With rev-vdW-DF2, we obtain for the band of the bend of CH bonded to two C and Ru (mixed with the C-C stretch of CH bonded to two C and Ru; the 3rd highest in wavenumber of 5 such; 2 modes per cell) at the reacting site after the step O-H* + Ru(EtCp)(dmpd) → O-Ru(EtCp)* + Hdmpd (dmpd = 2,4-dimethylpentadienyl) on α-cristobalite SiO$_2$(101) slab bearing 4.9 single silanols (≡Si-OH) per square nanometer of surface (simulation cell of 1.6 nm²) (remark: not checked against measurements; the product may have lower forms) an infrared intensity (per cell, field normal to the surface) of 0.9 km/mol. Calculations on the band of the rock of NH2 bonded to Ga (mixed with the rock of NH3 bonded to Ga; wag of NH2 bonded to Ga; the highest in wavenumber of 3 such; one mode per cell) on GaN(0001) with NH$_2$ and NH$_3$ coadsorbed in a 3:1 ratio and occupying all top-layer Ga sites (simulation cell of 1.0 nm²) with DFT (PBEsol) (remark: not checked against measurements; the slab has an unscreened polarization field; rough, from few k-points) yield an infrared intensity (per cell, summed over both in-plane directions) of 0.2 km/mol. Calculations on the band of the symmetric Ge-H stretch of GeH3 bonded to Ge (one mode per cell) at the reacting site before the step GeH3* → GeH* + H2(g) (at two bonded surface atoms (Ge-GeH3 and Ge-H)) on otherwise H-terminated Si(110) (simulation cell of 1.3 nm²) with DFT (PBEsol) (remark: not checked against measurements; rough, from few k-points) yield an infrared intensity (per cell, summed over both in-plane directions) of 0.3 km/mol. With DFT (PBEsol), we obtain for the band of the O-H stretch of OH bonded to two Al (the lower in wavenumber of 2 such; 2 modes per cell) at the reacting site before the step O-H* + Hf(MeCp)2Me(OMe) → O-Hf(MeCp)2(OMe)* + CH4 on hydroxylated α-Al$_2$O$_3$(0001) surface with 15.3 bridging OH groups per nm² (simulation cell of 1.4 nm²) (remark: not checked against measurements; rough, from few k-points) an infrared intensity (per cell, summed over both in-plane directions) of 54 km/mol. With rev-vdW-DF2, we obtain for the band of the bend of CH bonded to two C and Ru (mixed with the bend of NH bonded to C and Ru; the 3rd highest in wavenumber of 7 such; one mode per cell) at the reacting site after the step aniline → NHPh* + H* (aniline dissociates at a bond to H) on bare ruthenium (0001) substrate (simulation cell of 1.0 nm²) (remark: not checked against measurements; the product may have lower forms) an infrared intensity (per cell, field normal to the surface) of 0.0 km/mol. Calculations on the band of the scissor of SiH2 bonded to Ge and Si (mixed with the antisymmetric deformation of SiH3 bonded to Si; one mode per cell) at the reacting site after the step Si2H6(g) → Si2H5* + H* (at neighbouring atoms of two dimers in one row (bare Ge and bare Ge)) on clean Ge(001)-2×1 (2.6 nm² cell) with DFT (PBEsol) (remark: not checked against measurements; the product may have lower forms) yield an infrared intensity (per cell, field normal to the surface) of 1.0 km/mol. With rev-vdW-DF2, we obtain for the band of the bend of OH bonded to Hf (one mode per cell) at the reacting site before the step O-H* + SiMe3(NMe2) → O-SiMe3* + HNMe2 on hydroxylated (-111) surface of monoclinic HfO$_2$ with 2.3 terminal OH/nm² and 2.3 bridging OH/nm² (simulation cell of 1.3 nm²) (remark: not checked against measurements) an infrared intensity (per cell, field normal to the surface) of 23 km/mol. Calculations on the band of the in-plane vibration of H bonded to three W (mixed with the up-and-down vibration of H bonded to three W; the higher in wavenumber of 2 such; 2 modes per cell) at the reacting site after the step H2 → H* + H* (H2 dissociates at a bond to H) on bare tungsten (110) substrate (simulation cell of 1.1 nm²) with rev-vdW-DF2 (remark: not checked against measurements; the product may have lower forms) yield an infrared intensity (per cell, field normal to the surface) of 0.0 km/mol. Calculations on the band of the scissor of NH2 bonded to Si (2 modes per cell) at the reacting site before the step N-H* + SiMe2(NMe2)2 → N-SiMe2(NMe2)* + HNMe2 on β-Si$_3$N$_4$(0001) covered with NH$_2$ (6.0 nm⁻²) and NH (6.0 nm⁻²) (simulation cell of 1.5 nm²) with rev-vdW-DF2 (remark: not checked against measurements) yield an infrared intensity (per cell, field normal to the surface) of 57 km/mol. With DFT (PBEsol), we obtain for the band of the scissor of CH2 bonded to C and N (mixed with the antisymmetric deformation of CH3 bonded to C; antisymmetric deformation of CH3 bonded to N; 3 modes per cell) at the reacting site after the step N-H* + Hf(NEtMe)4 → N-Hf(NEtMe)3* + HNEtMe on NH$_2$/H-terminated AlN(10-10) (one NH$_2$ on each surface Al, one H on each surface N) (simulation cell of 0.9 nm²) (remark: not checked against measurements; the product may have lower forms; rough, from few k-points) an infrared intensity (per cell, summed over both in-plane directions) of 14 km/mol. With DFT (PBEsol), we obtain for the band of the symmetric Si-C stretch of CH3 bonded to Si (one mode per cell) at the reacting site after the step O-H* + SiMe3(NMe2) → O-SiMe3* + HNMe2 on bixbyite In$_2$O$_3$(111) hydroxylated to 3.4 bridging OH groups per nm² (simulation cell of 1.8 nm²) (remark: not checked against measurements; the product may have lower forms; rough, from few k-points) an infrared intensity (per cell, summed over both in-plane directions) of 0.7 km/mol.